First-principles data

At the r2SCAN+rVV10 level, trigonal GeSiAsP [P3m1] shows a largest phonon frequency in the Brillouin zone of 474 cm-1, a highest long-wavelength LO phonon frequency ω_LO of 473 cm-1, a phonon band center of 248 cm-1, a T_D derived from the average phonon frequency of 476 K, a widest phononic band gap of 57 cm-1 and a ZPE of 46.1 meV/atom.
According to r2SCAN+U+rVV10, rhombohedral nickel cobalt oxide NiCo3O8 [R-3m] (at T = 600 K) has an a-axis lattice thermal conductivity of 87 W m⁻¹ K⁻¹, a κ_ph ∥ b of 87 W m⁻¹ K⁻¹ and a c-axis lattice thermal conductivity of 2.9 W m⁻¹ K⁻¹.
At the r2SCAN+rVV10 level, monoclinic Tl2B2Se7 [C2/c] (at T = 300 K) shows a κ_L ∥ a (within one 100 nm grain) of 0.54 W m⁻¹ K⁻¹, a single-grain lattice thermal conductivity κ_l (b axis, 100 nm grain) of 0.24 W m⁻¹ K⁻¹ and an intragranular κ_lat along the c axis (grain size 100 nm) of 0.41 W m⁻¹ K⁻¹.
At the HSE06 + SOC level, tetragonal W2CuYBa4O12 [P4/mmm] shows a σ/τ at zero doping and T = 900 K of 0.0035 ×10¹⁸ per Ω m s.